Formula; Case; Method; Remark; Charge state stable for all Fermi levels in the Si band gap [e]
O_i in the interfacial region of SiO2 on Si(111); 0.5 Å into the Si from interface 2, bonded to 2 Si at charge 0; r2SCAN; "one site in one model; shallow levels aren't counted"; 0.00